DFT results

LaScH2I4 (space group C2/m) | rVV10 | m$_{h}$* (harmonic average over directions) 2.150 m_e | E$_{mix}$ (ref. LaHI$_{2}$ and ScHI$_{2}$, both P63/mmc) 27.70 meV/atom
zirconium chromium nitride Zr$_{3}$Cr$_{2}$N$_{5}$ (space group C2/m), (100)-oriented surface, d$_{slab}$ = 4.4 Å | HSE12s | net magnetic moment μ 0.69 μB per atom